{"compound": "butanal adsorbed on hydroxylated monoclinic HfO2(-111), with 2.3 terminal OH and 2.3 bridging OH per nm²", "system": "adsorbed as the whole molecule, 0.76 per square nanometre", "method": "r2SCAN+rVV10 in VASP", "remark": "not checked against measurements; a bond of the surface opens", "ΔE_ads (negative means binding) [eV]": -1.57}
{"compound": "elementary step WOF4* + SiCl3* → WOF3* + SiCl3F* on Si-terminated tetragonal WSi2(112)", "method": "RPBE//rev-vdW-DF2", "remark": "further bonds break past the saddle", "activation energy Ea (reference: reactants adsorbed separately) [eV]": 1.33}